Simulation summary

Task: estimate the r²SCAN on HSE06 geometries result for interstitial Cd in diamond cubic Si (Fd-3m) (charge +1, spin 1/2, about Td symmetry, nucleus: Si with 4 Si at 2.35 to 2.46 Å and 1 Cd at 2.80 Å, 2.8 Å from the atom with the most spin, mean of 6 alike) (remark: this charge is never the stable one; probably depends on the cell's size; the isotropic part lacks core polarization).
Answer: Fermi-contact hyperfine coupling a for silicon-29 -17.3 MHz and silicon-29 dipolar hyperfine coupling constant (A∥ − A_iso)/2 0.08 MHz